Crystal & Symmetry & Case & Functional & Remark & Result \\
\hline
CdHgIn8Sb8Se2 & No. 8 & - & PBEsol & - & E_mix (ref. CdIn4Sb4Se and HgIn4Sb4Se, both R3m) -0.666 meV/atom \\
CsTiO6I & P312 & - & vdW-DF-C09 & - & computed maximum bandgap in the neighbourhood of the Fermi energy 1.995 eV; computed HOMO-LUMO gap 1.995 eV \\
RbBeF3 & No. 19 & (001)-oriented surface, film thickness 12.5 Å & r2SCAN & - & computed smallest valence-to-conduction band gap at the same k-point 7.476 eV \\
Cs2InCrI6 & No. 225 & neutral missing indium atom, 40 atoms/cell & PBEsol & not the ground state; doubtful: the moment doesn't fit the electron count, so bands are partly filled on this k-mesh & net spin magnetisation per cell 12.25 Bohr magnetons; maximum atom-resolved spin moment 3.125 Bohr magnetons \\
Li3AlGa2O6 & No. 12 & neutral aluminum-on-gallium antisite, 36-atom supercell, referenced to the pure elements & HSE06 & doubtful: it includes the strain energy of another functional's geometry & E_form -3.1 eV \\
Y2RuNi3Si4 & No. 115 & - & r2SCAN & - & electronic density of states near the Fermi level (within about 0.4 eV) 0.366 states/eV per atom \\
CuGaAl & No. 129 & neutral missing gallium atom, 24-atom supercell, referenced to the pure elements & r2SCAN & - & E_form 1.6 eV \\
YP5 & P21/m & Sr substituting for Y, 1 in 6 & r2SCAN & - & substitution energy 1.3 eV \\